Calculated properties

a shorted capacitor of polar (Pca21) ZrO2 (001) between CoAl(110) electrodes, 8 cation planes thick, CsCl-type CoAl strained to fit the film, abrupt single-domain model, polarization counted from cubic fluorite by r²SCAN+rVV10 (remark: not checked against measurements) → lower principal epitaxial strain of the electrode on the film (tensile positive) -6.5 %, algebraically larger principal strain of the electrode made commensurate with the film (compression negative) -4.7 %
amorphous Si3N4 with 4.3 NH2 and 4.3 NH per 100 Å² of surface, reaction [CH3O3S]* + MoO2Cl2 → Cl* + [CH3O3S]MoO2Cl at a full inhibitor layer of methanesulfonic acid (bound by MeSO3H + NH2* → CH3SO3* + NH3; 3.4 per nm²), less one molecule per cell,, 1.16 nm² supercell, gas pressure 10 Pa by transition-state theory on ωB97M-V//r²SCAN+rVV10 (remark: not checked against measurements; its edge-sharing tetrahedra may be unusually reactive; one patch of a glass that a learned potential made; the slab has a lower form; with estimated vibrations) → log₁₀ of the net reaction rate per surface site (s⁻¹) at 250 °C, side reactions ignored -13.3, log₁₀ of the net reaction rate per surface site (s⁻¹) at 400 °C, side reactions ignored -10.6, log₁₀ of the net reaction rate per surface site (s⁻¹) at 550 °C, side reactions ignored -8.8
the gas-phase dissociative ionization e⁻ + Ta(OEt) → Ta + OEt⁺ (rearranged) + 2 e⁻ by B2GP-PLYP-D3(BJ)//ωB97X-D3(BJ) (remark: not checked against measurements; includes a large, rough spin-orbit shift; spin-contaminated; an atom's spin-orbit lowering may be too small) → Eth (thermochemical, 0 K) 10.66 eV
diamond cubic Si (No. 227), complex of an interstitial oxygen atom and an interstitial nitrogen atom (O_i–N_i), charge -1, atom: N with 3 Si at 1.72 to 1.76 Å, part of the defect by r²SCAN ΔSCF (remark: such values missed their lab check; one k-point can split like atoms by about 0.3 eV) → N 1s XPS chemical shift vs. N on the Si site (q = -1) -0.41 eV, initial-state N 1s binding-energy shift with respect to the N_Si defect with charge -1 -0.85 eV, final-state contribution to the N 1s core-level shift relative to N on the Si site in charge state -1 0.44 eV